Computed values

Formula & Symmetry & Case & Method & Density of states N(E) averaged over approximately E$_{F}$ ± 0.2 eV [states/eV per atom] \\
\hline
Zr$_{2}$Rh$_{4}$AlSb & R$\bar{3}$m & +2% (0001) biaxial strain & PBE & 0.493 \\